orthorhombic Sc2ZrCo (Pnma) / r²SCAN / C_abs/V of a small sphere in water (400–700 nm): 14 μm²/μm³ / C_abs/V of a small sphere in water (700–1350 nm): 4.4 μm²/μm³
monoclinic Ag5Ga4Sn (C2/m) / r²SCAN / C_abs/V of a small sphere in water (400–700 nm): 7.6 μm²/μm³ / C_abs/V of a small sphere in water (700–1350 nm): 1.5 μm²/μm³
Ti4In2CN (P-3m1) / r²SCAN / C_abs/V of a small sphere in water (400–700 nm): 14 μm²/μm³ / C_abs/V of a small sphere in water (700–1350 nm): 4.7 μm²/μm³
orthorhombic Y3Au2Zn9 (Immm) / r²SCAN / C_abs/V of a small sphere in water (400–700 nm): 19 μm²/μm³ / C_abs/V of a small sphere in water (700–1350 nm): 4.2 μm²/μm³
hexagonal Sc3Mg3PtSi2 (P-62m) / r²SCAN / C_abs/V of a small sphere in water (400–700 nm): 16 μm²/μm³ / C_abs/V of a small sphere in water (700–1350 nm): 4.9 μm²/μm³
orthorhombic ZnAl2 (Pnma) / r²SCAN / C_abs/V of a small sphere in water (400–700 nm): 3.8 μm²/μm³ / C_abs/V of a small sphere in water (700–1350 nm): 1.3 μm²/μm³
tetragonal Y4TiCo5 (P4/mmm) / r²SCAN / C_abs/V of a small sphere in water (400–700 nm): 13 μm²/μm³ / C_abs/V of a small sphere in water (700–1350 nm): 6.5 μm²/μm³
ZrNb2V9 (R-3m) / r²SCAN / C_abs/V of a small sphere in water (400–700 nm): 10 μm²/μm³ / C_abs/V of a small sphere in water (700–1350 nm): 3.7 μm²/μm³